CaSn2Bi2 in Cmcm | PET-MAD-S 1.6 (machine-learned potential) (remark: doubtful: it relaxed to a cell whose proportions differ from the given one's by over 8%) | formation energy: -0.3 eV/atom
Zr12ON3 in P312 | MACE-MPA-0 (machine-learned potential) | formation energy: -1.0 eV/atom
HfNb2B4 in Immm, No. 71 | hybrid DFT (HSE06) (remark: doubtful: it includes the strain energy of another functional's geometry) | formation energy: -1.0 eV/atom
CdZn3Se2Te2 in Amm2 | r2SCAN+SOC | formation energy: -0.7 eV/atom
W2Rh9Zn in P4/mmm, No. 123 | r2SCAN-L (remark: doubtful: it includes the strain energy of another functional's geometry) | formation energy: -0.2 eV/atom
CoCuAu4Sn8 in P-1, No. 2 | SOGGA (remark: doubtful: it includes the strain energy of another functional's geometry) | formation energy: -0.2 eV/atom
Hg3Zn3S4Te2 in Cm, No. 8 | hybrid DFT (HSE06) | formation energy: -0.5 eV/atom
Tl2Cu2HfSe4 in C2/m | DFT-LDA (remark: doubtful: it includes the strain energy of another functional's geometry) | formation energy: -0.6 eV/atom
Ti3Ir2CuGaAl2 in Amm2, No. 38 | DFT (PBEsol) | formation energy: -0.7 eV/atom
Zn7S5Te2 in Cm, No. 8 | hybrid DFT (HSE06) (remark: doubtful: it includes the strain energy of another functional's geometry) | formation energy: -0.8 eV/atom
Ta2S3 in P2_1/m, No. 11 | PET-OMAD-S (machine-learned potential) | formation energy: -1.1 eV/atom
NiCuAl4 in P-3m1, No. 164 | MACE-MPA-0 (machine-learned potential) | formation energy: -0.2 eV/atom
Ti4Ag3 in I4/mmm, No. 139 | PET-OMat-S (machine-learned potential) | formation energy: -0.1 eV/atom
Sc3RuAg2 in P4/mmm | hybrid DFT (HSE06) (remark: doubtful: it includes the strain energy of another functional's geometry) | formation energy: -0.5 eV/atom
Pt3TeSe2S3 in Cm | vdW-DF-C09 (remark: doubtful: it includes the strain energy of another functional's geometry) | formation energy: -0.4 eV/atom
Rb2Ga2As2O in C2/m, No. 12 | MACE-MPA-0+D3(BJ) (machine-learned potential) | formation energy: -0.9 eV/atom
VNiGa2 in P4/mmm, No. 123 | DFT-LDA (remark: doubtful: it includes the strain energy of another functional's geometry) | formation energy: -0.3 eV/atom
La3Cu2Zn7 in C2/m | DFT (r2SCAN) | formation energy: -0.3 eV/atom
Nb2Si in I4/mcm, No. 140 | mBEEF | formation energy: -0.6 eV/atom
In2Te3 in R-3c | SevenNet-l3i5 (machine-learned potential) | formation energy: -0.2 eV/atom; vs experiment: In2Te3 (F-43m): formation enthalpy = -0.408 eV/atom (298 K)
ordered HfAs0.5P0.5 in R3m, No. 160 | DFT (PBEsol) | formation energy: -1.2 eV/atom
YSc3Pd8Cu4 in Immm, No. 71 | SevenNet-l3i5 (machine-learned potential) | formation energy: -0.7 eV/atom
fluorite-type uranium dinitride | DFT (PBEsol) | formation energy: -1.4 eV/atom
Sr5Se4Te in I4/m | MACE-MPA-0 (machine-learned potential) | formation energy: -2.0 eV/atom
Rb2LiAlF6 in P-3m1, No. 164 | DFT (r2SCAN) | formation energy: -3.4 eV/atom
Sn5Ge2Si5 in Pm | SevenNet-l3i5 (machine-learned potential) | formation energy: 0.1 eV/atom
InGa4PN3Sb in Cm | PET-OMat-S (machine-learned potential) | formation energy: -0.1 eV/atom
SrRu2O6 in P-31m | MACE-MPA-0 (machine-learned potential) | formation energy: -1.6 eV/atom
strontium metavanadate (SrV2O6) in C2/m, No. 12 | DFT (r2SCAN) | formation energy: -2.8 eV/atom
FeCoPd4 in P4/mmm, No. 123 | DFT (r2SCAN) | formation energy: -0.1 eV/atom
TlSe-type InGaSe2 in I4/mcm | r2SCAN+D3(BJ)-ATM | formation energy: -0.6 eV/atom
In2Ga2Al3N7 in R3m | r2SCAN+D3(BJ) | formation energy: -0.9 eV/atom